First-principles data

When Tc_Si in 4H-silicon carbide (4H polytype, charge 0, spin 1/2, on the quasi-cubic site of Si, about C1 symmetry, nucleus: Si with 4 C at 1.87 to 1.89 Å, 3.1 Å from the atom with the most spin) is calculated with DD-PBE0 on HSE06 geometries, the net spin on the atom (in its Voronoi cell) is 0.009 electrons.